Simulation summary

When a Zn atom (neighbours O at 1.96, 1.99, 2.01 and 2.38 Å; H at 1.66 Å; nearest metal Ga at 2.94 Å; 1.66 Å from the defect) at an O vacancy holding one H (charge -1; as H on metal; the missing O was bonded to 2 In and 2 Zn; nearest metals Zn at 2.0 Å, In at 2.3 Å, In at 2.4 Å, Ga at 2.5 Å and Zn at 2.6 Å) in non-crystalline In–Ga–Zn oxide with [In]:[Ga]:[Zn] = 3:1:1 is calculated with HSE06 on r2SCAN geometries (remark: such values missed their lab check; a learned potential made the glass; it may ionize in a larger cell; metals trap two of the electrons, and in HSE06 such forms are almost never as stable as charge +1), the quadrupole coupling C_Q of ⁶⁷Zn is 20.6 MHz and the field-gradient asymmetry η is 0.22.
We ran ωB97M-V//ωB97X-D3(BJ) on SiH2Cl2 + SiH2I2 → SiHCl2I + SiH3I (gas-phase ligand exchange) and found that its Eckart tunneling factor at the highest transition state (100 °C) is 1, its Eckart tunneling factor at the highest transition state (200 °C) is 1, its Eckart tunneling factor at the highest transition state (300 °C) is 1 and its Eckart tunneling factor at the highest transition state (400 °C) is 1.
When Ru(acac)3 adsorbed on Ru(0001) precovered with 13.2 Al per nm² (1.59 nm² cell, acac: acetylacetonate) is calculated with RPBE//rev-vdW-DF2 (remark: the same calculation in rev-vdW-DF2 missed its lab check on clean surfaces; the search may have missed a lower arrangement of the layer; it binds differently on the clean surface), the change in adsorption energy from the clean surface (positive if weaker) is -0.73 eV.
When the reaction O-SiH2(NEt2)* → O-SiH3* + EtN=CHMe (β-hydride elimination; following O-H* + SiH2(NEt2)2 → O-SiH2(NEt2)* + HNEt2; the grafted Si is bonded to one O of the surface) on amorphous SiO2 with 4.1×10¹⁴ OH/cm² (1.45 nm² surface cell) is calculated with rev-vdW-DF2//r2SCAN+rVV10 (remark: not checked against measurements; one patch of a glass that a learned potential made), the reaction energy (to the separated products) is 2.06 eV, the reaction energy (to the adsorbed products, before desorption) is 1.22 eV and the desorption energy of the gaseous product is 0.83 eV.
We ran DFT (LDA) on wurtzite-type Al0.67Sc0.33N with gallium substituted on 16.7% of the cation sites ((0001) film, equibiaxial strain -1%, one SQS realization (Al24Sc16Ga8N48), single polarization domain) (remark: not checked against measurements) and found that its elastic constant C11 is 312 GPa, its elastic constant C12 is 162 GPa, its elastic constant C13 is 141 GPa, its elastic constant C33 is 228 GPa and its elastic constant C44 is 87 GPa.
We ran hybrid DFT (HSE06) on a Hf atom (bonded to 6 O at 2.03 to 2.13 Å; 4.1 Å into the amorphous HfO2 from the interface) in a stack of GaAs(110)–HfO2 interface structure (remark: one small model of the interface) and found that its intrinsic-atomic-orbital (IAO) charge of Hf (ground state) is 1.48 e.
When a surface Al atom (bonded to F and 3 O; 1.6 Å below the adsorbate-free surface's top heavy atom) beside intact adsorbed AlMe3 on amorphous Al2O3 with a surface fluorine density of 7.2 nm⁻² (at a coverage of 0.90/nm²) is calculated with r2SCAN ΔSCF on r2SCAN+rVV10 geometries (remark: its lab check passed, but had no case like this; one small patch, and a learned potential made the glass; the surface is metastable, as it has a lower form; partly dissociated, with a bond stretched by over 18%; its calibration, in a metal, may not carry over; at best metastable, as a reacted form is lower; a bond of the surface opens), the core-level Al 2p3/2 binding energy (from the vacuum level of the adsorbate-free surface, calibrated to one measured line) is 81.12 eV.
When the gas-phase ion-pair formation e⁻ + Ni(CO)3(PH3) → Ni(CO)3⁻ + PH3⁺ + e⁻ is calculated with PBE0-D3(BJ)//ωB97X-D3(BJ) (remark: not checked against measurements), the thermochemical threshold energy at 0 K is 9.49 eV.
We ran LC-ωPBE-D3(BJ)/SMD//B3LYP-D4 on the aqueous-phase scission of the Si-C linkage by HF2⁻ in the Si(CH3)3-CH3 cluster representing an organosilicate low-κ dielectric (adduct-free direct pathway, 1 M etchant, 3 added explicit waters) (remark: this method missed its lab check) and found that its Gibbs energy of the reactant complex relative to the separated reactants (25 °C) is 31.3 kJ/mol, its Gibbs energy of the transition state relative to the separated reactants (Si-F forms, Si-C breaks and H transfer, 25 °C) is 185.4 kJ/mol and its Gibbs energy of the product complex relative to the separated reactants (25 °C) is -60.9 kJ/mol.
When Al substituting for one Ti atom at a depth of 4.5 Å in Ti(0001) is calculated with rev-vdW-DF2 (remark: magnetic, but relaxed without spin), the height of Al above the clean surface's top atoms is -4.50 Å, the displacement of Al from the lattice site is 0.02 Å, the distance from Al to the nearest Ti is 2.83 Å, the Bader charge of Al is -1.11 e and the largest displacement of a host atom is 0.08 Å.
We ran r2SCAN ΔSCF on a Ga atom (neighbours O at 1.83, 1.87 and 1.88 Å; H at 1.62 Å; nearest metal Ga at 2.97 Å; 1.62 Å from the defect) at an O vacancy holding one H (charge -1; as H on metal; the missing O was bonded to 1 In, 1 Ga and 2 Zn; nearest metals Ga at 1.9 Å, Zn at 2.0 Å, In at 2.2 Å, Zn at 2.7 Å and Ga at 3.5 Å) in reduced-density amorphous InGaZnO4 (ρ = 5.53 g cm⁻³) (remark: not checked against measurements; a learned potential made the glass; it may ionize in a larger cell; metals trap two of the electrons, and in HSE06 such forms are almost never as stable as charge +1; without the cell's charged background, about 0.2 eV higher per unit of positive charge) and found that its core-level Ga 2p binding-energy shift (relative to its element's mean in the defect-free film) is 0.19 eV.
When the gas-phase ion-pair formation e⁻ + InEtCl → InEt⁺ + Cl⁻ + e⁻ is calculated with B2GP-PLYP-D3(BJ)//ωB97X-D3(BJ) (remark: not checked against measurements), the thermochemical threshold energy at 0 K is 6.21 eV.
When asymmetric CSL boundary of fcc Cu with an S interstitial, Σ75, 52.2°, (3 -4 0)/(2 -11 10) (62 sites prescreened with a machine-learned potential, this one at rank 3 from the most stable, 1.04 solute atoms per square nanometre) is calculated with RPBE (remark: not checked against measurements), the segregation energy from its most stable site in bulk Cu (negative if bound) is -0.90 eV.
When Cl substituting for Si at the coincidence interface of tetragonal MoSi2(110) with β-Si3N4(0001) (energetically preferred site, 0.53 nm² of interface per solute atom, 3:1 surface cells matched at 29.9°, mismatch strain of 3.1% and 2.8% taken up by Si3N4) is calculated with DFT (r2SCAN) (remark: an idealized interface, with no sites tried inside the Si3N4), the shortest Cl-Mo distance from the solute is 2.53 Å, the shortest Cl-Si distance from the solute is 2.87 Å, the shortest Cl-N distance from the solute is 2.95 Å, the Bader charge of the Cl solute is -0.63 e and the Voronoi volume of the Cl solute is 17.8 Å³.
We ran rev-vdW-DF2 on the reaction Al(CH3CH(CH2)CH3)(CH3CH(CH3)O)* → Al(CH3CH(CH2)CH3)* + CH3CH(CH3)O* on Al-terminated Al3Ti(110) (remark: the saddle has no imaginary mode on a rigid slab) and found that its Al-O distance in the transition state (breaking bond) is 3.12 Å and its zero-point correction to the forward barrier is -0.02 eV.
When the surface reaction CNH(ads) → NH(ads) + C(ads) on Si-terminated MnP-type RhSi(011) (indexed with b < a < c) is calculated with rev-vdW-DF2 (remark: this method missed its lab check; the barrier may be too low, as DFT didn't follow the whole path), the activation barrier from the adsorbed reactant is 2.37 eV.
When the gas-phase reaction IrHBr2 → IrBr + HBr is calculated with ωB97M(2)//PBE0-D3(BJ) (remark: not checked against measurements; spin-orbit coupling is treated only roughly), the reaction enthalpy at 298 K is 260.8 kJ/mol.
We ran B2GP-PLYP-D3(BJ)//ωB97X-D3(BJ) on the gas-phase dissociative electron attachment e⁻ + Te(NH2)(NEtMe) → Te(NEtMe)⁻ + NH2 (remark: not checked against measurements) and found that its thermochemical threshold energy at 0 K is 0.57 eV.
When a Ga atom (bonded to 4 O; to 5 O without the defect; 2.27 Å from the defect) at an O vacancy (charge +2; the missing O was bonded to 4 Ga; nearest metals Ga at 2.1 Å, Ga at 2.2 Å, Ga at 2.3 Å, Ga at 2.4 Å and Ga at 3.3 Å) in Ga2O3 in the amorphous state is calculated with LAK on r2SCAN geometries (remark: such values missed their lab check; a learned potential made the glass), the quadrupole coupling C_Q of ⁷¹Ga is -15.6 MHz.
We ran DFT (r2SCAN) on the O-F pair (O_i–F_i) in zincblende SiGe (an ordered alloy, charge -1, Cs symmetry, local vibrational mode: the 3rd highest of 7 found about its light atoms, mainly a stretch of Si-F) (remark: the defect has a further local mode, which wasn't calculated) and found that its harmonic wavenumber is 460 cm-1, its harmonic wavenumber (64-site cell, one k-point) is 462 cm-1, its harmonic wavenumber (¹⁸O in place of ¹⁶O at the defect's O) is 459 cm-1 and its harmonic wavenumber (³⁰Si in place of ²⁸Si at a Si 1.63 Å from the defect's O) is 456 cm-1.
We ran r2SCAN on HSE06 geometries on a Ge substitutional on N (Ge_N) in gallium nitride (charge +1, spin 1, about C3v symmetry, nucleus: Ga with 4 N at 1.94 to 1.96 Å, 3.75 Å from the atom with the most spin, mean of 3 alike) and found that its quadrupole coupling eQVzz/h of ⁶⁹Ga is -3.84 MHz and its net spin on the atom (in its Voronoi cell) is -0.002 electrons.
When an adsorbed tantalum cluster of 4 atoms on clean MgO(100) (most stable structure that is 3D or stands on the surface) is calculated with r2SCAN+rVV10, the shortest Ta-Ta distance within the cluster is 2.50 Å, the shortest distance to a surface O atom is 2.09 Å, the net Bader charge on the cluster is -0.07 e, the net Hirshfeld spin moment on the cluster is 3.6 μB and the adhesion energy against the free cluster frozen in this shape (positive if bound) is 3.63 eV.
When an isolated neutral Rb–Sb atom pair (lowest electronic state found, relative to the separated-atom limit) is calculated with scalar-relativistic LDA (remark: not checked against measurements), the interaction energy (2.2 Å apart) is 1.960 eV, the interaction energy (2.4 Å apart) is 0.643 eV, the interaction energy (2.6 Å apart) is -0.362 eV, the interaction energy (2.8 Å apart) is -0.905 eV and the interaction energy (3 Å apart) is -1.344 eV.
We ran DFT-PBEsol on perovskite CaTiO3 with 2 Ca replaced by La and 2 Ti by Sc in a supercell of 8 formula units (SQS, no configurational averaging, zero stress, space group: P1) (remark: not checked against measurements) and found that its lowest zone-center optical phonon (40-atom cell, no LO-TO splitting) is 65 cm-1 and its highest zone-center optical phonon (40-atom cell, no LO-TO splitting) is 770 cm-1.